First-principles data

We ran r²SCAN on Fe on Si's site in NiSi (space group Pnma) (rich limits set by the pure elements or spontaneous vacancies, ignoring other compounds) (remark: not checked against measurements) and found that its Fe impurity formation energy in the Ni-rich limit, referenced to bulk Fe is 0.60 eV and its Fe impurity formation energy in the Si-rich limit, referenced to bulk Fe is 1.54 eV.

When the sixth transition state in the aqueous cleavage of the Si-O bond of SiF3-OSi(NH2)3 (a cluster model of silicon oxynitride) by HF2⁻ (3 further explicit waters, etchant at 1 mol/L, associative path; at this point: 4 H transfers) is calculated with B3LYP-D4/C-PCM, the Si–O(leaving group) distance is 1.771 Å and the absolute value of the imaginary frequency is 561 1/cm.

We ran r2SCAN ΔSCF on a Ga atom (neighbours O at 1.86, 1.87 and 1.88 Å; H at 1.62 Å; nearest metal Ga at 3.01 Å; 1.62 Å from the defect) at an O vacancy holding one H (charge -1; as H on metal; the missing O was bonded to 3 Ga; nearest metals Ga at 1.8 Å, Ga at 2.2 Å, Ga at 2.4 Å, Ga at 2.8 Å and Zn at 3.2 Å) in amorphous InGaZnO_x (In/Ga/Zn molar ratio 1/4/1) (remark: not checked against measurements; a learned potential made the glass; it may ionize in a larger cell; metals trap two of the electrons, and in HSE06 such forms are almost never as stable as charge +1; without the cell's charged background, about 0.2 eV higher per unit of positive charge) and found that its gallium 2p core-level binding energy minus its mean value in the film without defects is -0.10 eV.

We ran PBEsol (partly with r2SCAN force constants) + T-matrix and Boltzmann transport on In on Al's site in zinc-blende AlAs (space group F-43m) (neutral, 1e20 defects/cm³) (remark: the same calculation in r2SCAN missed its lab check) and found that its lattice contribution to thermal conductivity at room temperature including boundary scattering with L<sub>b</sub> = 20 nm is 6.64 W m-1 K-1, its lattice contribution to thermal conductivity at room temperature including boundary scattering with L<sub>b</sub> = 100 nm is 13.6 W m-1 K-1 and its lattice contribution to thermal conductivity at room temperature including boundary scattering with L<sub>b</sub> = 1000 nm is 23.0 W m-1 K-1.

When the second transition state in the aqueous cleavage of the Si-O bond of Si(OSi(OH)3)2(OH)-OSi(OH)3 (a cluster model of SiO2) by F⁻ (3 further explicit waters, etchant at 1 mol/L, associative path; at this point: Si-O breaks) is calculated with ωB97M-V/SMD//B3LYP-D4, the Si(central)–O(leaving) Wiberg index is 0.19, the intrinsic atomic orbital (IAO) charge on the Si center is 1.96 e and the leaving-oxygen IAO charge is -1.06 e.

We ran r²SCAN on an added Al atom (bonded to 5 O at 1.82 to 1.87 Å; 3.4 Å into the monoclinic HfO2(010) from the electrode's outer plane) at Al on Hf's site (3.4 Å into the monoclinic HfO2(010) from the electrode's outer plane) in a stack of TiN(001)/m-HfO<sub>2</sub>(010)/TiN(001) (+7.5 O/nm²) (remark: one small model of the interface) and found that its aluminum net charge from Bader partitioning of the ground-state density is 2.59 e and its electron accumulation on the atom upon its core ionization, counted over bands within approx. 1 eV of the Fermi level is 0.00.

When an In atom (bonded to 3 C, and to O of the surface) of intact adsorbed InEt3 on bare amorphous InGaZnO4 (coverage 0.86 per nm²) is calculated with r2SCAN ΔSCF on r2SCAN+rVV10 geometries (remark: not checked against measurements; one small patch, and a learned potential made the glass; at best metastable, as a reacted form is lower), the core-level In 3d5/2 binding-energy shift (relative to In bonded to 3 C in gaseous InEt3) is -0.60 eV, the initial-state part of the In 3d5/2 shift (relative to In bonded to 3 C in gaseous InEt3) is 0.53 eV and the final-state (screening) part of the In 3d5/2 shift (relative to In bonded to 3 C in gaseous InEt3) is -1.13 eV.

When a surface Ru atom (bonded to 6 Al and 4 Ru, and to Cl of the adsorbate; level with the adsorbate-free surface's top heavy atom; one of 2 alike) beside intact adsorbed MoO2Cl2 on clean RuAl(110) surface (adsorbed at an areal density of 1.00/nm²) is calculated with RPBE ΔSCF on r2SCAN+rVV10 geometries (remark: its lab check passed, but had no case like this; partly dissociated, with a bond stretched by over 18%; its calibration, in a metal, may not carry over; at best metastable, as a reacted form is lower), the Ru 3d5/2 BE (vs. E<sub>F</sub>, one-point calibration to experiment) is 278.60 eV.

When gaseous Ge(iPr)Cl3 (name: trichloro(isopropyl)germane) is calculated with B2GP-PLYP-D3(BJ)//ωB97X-D3(BJ) (remark: not checked against measurements), the vertical ionisation energy (VIE) is 10.62 eV, the adiabatic ionization energy (AIE) is 9.75 eV, the adiabatic electron affinity is 1.18 eV and the vertical photodetachment energy of the anion is 2.95 eV.

We ran r²SCAN on the coherent twin boundary with (111) as the twin plane in cubic palladium (Pd) (space group Fm-3m, cubic) (3% tensile strain normal to the plane, including the work done against the constant normal stress) (remark: rough) and found that its normal displacement across the fault (positive for expansion) is 0.02 Å.

We ran PBEsol on HSE06 geometries on a defect pair of an aluminum vacancy and a nitrogen vacancy in w-aluminium nitride (charge +3, spin 3/2, about Cs symmetry, nucleus: Al with 4 N at 1.87 to 1.88 Å, 1.88 Å from the atom with the most spin) (remark: a state with opposed spins is lower; the ground state is unsure; the isotropic part lacks core polarization) and found that its isotropic component of the aluminum-27 hyperfine interaction is -8.76 MHz and its ²⁷Al anisotropic hyperfine constant b (A∥ = a + 2b) is 0.38 MHz.

We ran r2SCAN on r2SCAN+rVV10 geometries on the reaction Si-O + H2O → Si-OH + H-O of one molecule with one Si-O bond in BPSG with an atomic ratio B:P:Si = 3:2:14 (modeled as Si<sub>28</sub>B<sub>6</sub>P<sub>4</sub>O<sub>75</sub>) (a single typical 1.62 Å bond between the attacked Si (bound to 4 O) and the leaving O (bound to 2 Si, bond angle 143°)) (remark: not checked against measurements; the glass is a bond-switching model) and found that its reactant complex energy with respect to the isolated molecule and the empty glass is -0.14 eV.